At the r2SCAN level, an O atom (bonded to 1 Ga and 2 Zn; 3.69 Å from the defect) at an O vacancy holding one H (charge +1; as H on metal; the missing O was bonded to 5 Zn; nearest metals Zn at 1.9 Å, Zn at 2.3 Å, Zn at 2.3 Å, Zn at 2.4 Å and Zn at 2.7 Å) in amorphous Ga-Zn oxide (Ga:Zn = 1:5) (remark: not checked against measurements; a learned potential made the glass; without the cell's charged background, about 0.2 eV higher per unit of positive charge; with the core hole its sign may differ) shows an initial-state O 1s binding energy relative to the average for oxygen in the defect-free film of -0.30 eV and an O 1s binding energy shift without final-state effects, relative to the same atom in the absence of the defect of -0.05 eV.
According to r2SCAN with HSE06 band edges, a Rh-for-B substitution (Rh_B) in cubic BN (boron nitride) (No. 216) (remark: less sure for a partly filled d or f shell; a charge may not be stable; the host's gap may be too narrow) has a transition level ε(-/2-) measured from the VBM of 5.56 eV and a transition level ε(-/2-) measured down from the CBM of 0.23 eV.
At the HSE06 level, a near-interface V_Ga-H defect at Si$_3$N$_4$ on the polar faces of Al$_{0.25}$Ga$_{0.75}$N (3.2 Å into the Al0.25Ga0.75N from interface 1, the metal face, (0001), of Al0.25Ga0.75N against Si3N4) (remark: one site in one model; this method missed its lab check) shows a 0/-1 trap level above the Al0.25Ga0.75N valence band edge of 1.46 eV and a -1/-2 trap level above the Al0.25Ga0.75N valence band edge of 1.93 eV.
According to r2SCAN, a Zn atom (bonded to 4 O; 3.61 Å from the defect) at an O vacancy (charge 0; the missing O was bonded to 2 Ga and 1 Zn; nearest metals Ga at 1.7 Å, Zn at 1.7 Å, Ga at 2.4 Å, Ga at 3.2 Å and Ga at 3.5 Å) in amorphous ternary oxide containing gallium and zinc in a mole ratio of 2 to 1 (remark: not checked against measurements; a learned potential made the glass; with the core hole its sign may differ) has an initial-state Zn 1s binding energy relative to the average for zinc in the defect-free film of -0.63 eV and a Zn 1s binding energy shift without final-state effects, relative to the same atom in the absence of the defect of -0.03 eV.
At the PBEsol + harmonic transition-state theory on rescaled r2SCAN geometries and vibrations level, interstitial I (I_i) diffusion in tetragonal Ti2N (dititanium nitride) (No. 136) (slowest diffusion direction, parallel to the (001) plane) (remark: not checked against measurements; the lowest interstitial has a host atom off its site, which may take a high barrier to reach; in the undisturbed crystal it would dissolve less, bind to vacancies more strongly and perhaps move faster; the small cell strains the interstitial, raising its energy; the small cell strains the saddle, raising its energy; one saddle of the network is mostly a move of host atoms, with an assumed prefactor; most of the impurity would be trapped at vacancies, so a measured diffusivity would be lower; reaching this path from the most stable site may cost more) shows a base-10 logarithm of the diffusivity D (m²/s) at 100 °C of -35.9, a base-10 logarithm of the diffusivity D (m²/s) at 400 °C of -22.8, a base-10 logarithm of the diffusivity D (m²/s) at 800 °C of -16.8, an activation energy for diffusion from the Arrhenius slope at 400 °C of 2.16 eV and a common logarithm of the diffusion frequency factor D₀ in m²/s at 400 °C of -6.7.
At the ωB97M-V/SMD//B3LYP-D4 level, the cleavage of the Si-H bond of SiH2(GeH3)-H (a cluster model of SiGe) by HF2⁻ with NH4⁺ in aqueous solution (3 extra explicit H2O, [preassociated etchant] = 1 M, associative mechanism) (remark: this method missed its lab check; the change with temperature is unreliable) shows a free energy of activation ΔG_act (80 °C, max. rise from reactants or any prior minimum) of 85.9 kJ/mol and a log10 k (Eyring, per bond, k in s⁻¹, 80 °C, 1 M preassociated etchant) of 0.2.
At the PBEsol level, Cu-for-Ir substitution at the coincidence-site-lattice interface of IrAl(110) with O-terminated α-quartz SiO2(0001) (one solute atom per 1.27 nm², with SiO2 strained 1.4% and -0.6% to fit a 10:6 surface-cell match at 0° rotation) (remark: not checked against measurements; an idealized interface, with no sites tried inside the SiO2; the partner has distorted) shows a min E_seg vs. substitutional solute in bulk IrAl (E_seg < 0: segregation favored) of -1.98 eV.
According to LAK on r2SCAN geometries, a Ga atom (bonded to 5 O at 1.85 to 2.05 Å) in amorphous ternary oxide containing gallium and zinc in a mole ratio of 5 to 1 (quenched sample no. 5, free of defects) (remark: such values missed their lab check; a learned potential made the glass) has a ⁷¹Ga quadrupole coupling constant (C_Q) of -18.2 MHz.
According to r2SCAN molecular dynamics, one impact of a neutral 15 eV Ar atom on clean β-Si3N4 (0001) surface after reconstruction (incidence angle 0° from the normal, aimed 0.1 Å from the highest Si, line passing an Si (0.6 Å below the top) at 0.10 Å and an N (at the top) at 1.66 Å, 0 K, depths below the host's topmost atom, negative if above) (remark: one trajectory, not a mean) has a distance of the incident particle from the nearest target atom 68 fs into the simulation of 3.02 Å, a distance of the incident particle from the nearest target atom 87.8 fs into the simulation of 3.37 Å, a distance of the incident particle from the nearest target atom 106.7 fs into the simulation of 3.66 Å and a distance of the incident particle from the nearest target atom 125.1 fs into the simulation of 4.03 Å.
According to rev-vdW-DF2, SiHCl2 adsorbed on Si-terminated TaSi2(10-12) precovered with 9.2 Cl per nm² (1.53 nm² cell) (remark: the surface itself rearranges; the layer rearranges into a higher form than its reference, and a lower one may exist; an adsorbed state may be short-lived; the layer has a lower arrangement that the search missed; may include a further rebuilding of the surface; the layer is metastable) has a minimum Si(ads)-Si(surf) bond distance of 2.39 Å, a longest Cl–Si bond in the adsorbed species of 2.07 Å and a r(Si–H) within the adsorbate of 1.48 Å.
According to ωB97M-V//r2SCAN+rVV10, the ligand transfer F* + SOCl2 → Cl* + SOFCl, which hands Cl to a top Al atom (originally bonded to 6 F) on alpha-AlF3 (01-12), 6-fold coordinated site (surface area of 1.92 nm² per cell) (remark: r2SCAN+rVV10 missed its lab check on barriers; a lower path may exist; the saddle may be that of another motion) has an energy barrier from the adsorbed state of 1.17 eV, a relative energy of the transition state, with the separated reactants as zero of -0.44 eV, a reverse barrier from the adsorbed products of 0.42 eV and an effective activation energy E_a,eff (largest uphill climb from any state to a later one, desorption included) of 1.76 eV.
At the HSE06//r2SCAN+rVV10 level, the reaction HCl(g) → HCl(surface, split or whole) on diamond(100)-(2×1) surface with H on both atoms of every dimer, one each, following adsorption of 1.0 HCl per nm² (surface area of 1.01 nm² per cell) (remark: r2SCAN+rVV10 missed its lab check on metals; a rebuilt layer, which a real surface needn't reach) shows a mean reaction energy between zero coverage and this coverage of 1.31 eV.
At the optB88-vdW//rev-vdW-DF2 level, the reaction Ru(C2H4)Cp(CO)2* → RuCp(CO)2* + C2H4* on Ru(0001) (remark: the same calculation in rev-vdW-DF2 missed its lab check; a ligand is bound by another atom than usual; an adsorbate's ring lies on the surface, and has nearly left its metal; the path may rise further; only an estimate, as no saddle converged) shows an activation energy from the adsorbed reactant of 0.60 eV.
At the rev-vdW-DF2//r2SCAN+rVV10 level, the etch step (*Si)3Si(OH) + HCl(g) → (*Si)2SiCl(OH) + *SiH (HCl breaking the Si-Si back bond) on OH-terminated Si(111) (one OH per top-layer Si) (simulation cell of 1.15 nm²) (remark: not checked against measurements) shows an energy of reaction (infinitely separated reactants to product) of -0.15 eV and a ΔE_r for the best of the sites examined (separated reactants to product) of -0.37 eV.
At the r2SCAN + T-matrix and Boltzmann transport level, an As-for-Al substitution (As_Al) in wurtzite aluminium nitride (No. 186) (charge state -1, 1 unpaired electron, free-carrier scattering neglected, defect concentration 1×10²⁰ cm⁻³, directionally averaged) (remark: this method missed its lab check on dopants that give free carriers; the defect's scattering is probably a little low; leaves out scattering by the defect's spin or reorientation) shows a reduction in lattice thermal conductivity at room temperature of 69 % and a Δ(1/κ) at room temperature of 6.6 m K/kW.
According to r2SCAN ΔSCF on HSE06 geometries, an O atom (bonded to 3 Al at 1.75 to 1.96 Å; 4.3 Å from the defect's centre; 4.7 Å into the amorphous Al2O3 from the interface) at an O vacancy (charge +2; 3.0 Å into the amorphous Al2O3 from the interface) in a stack of amorphous Al2O3 with an amorphous ZrO2 overlayer (remark: atoms' shifts narrowly missed their lab check; one small model of the interface; includes a wider rearrangement of the stack; includes this model's interface dipole) has an E_B − ⟨E_B⟩ for O 1s (average taken inside the amorphous ZrO2 without the defect) of 1.41 eV.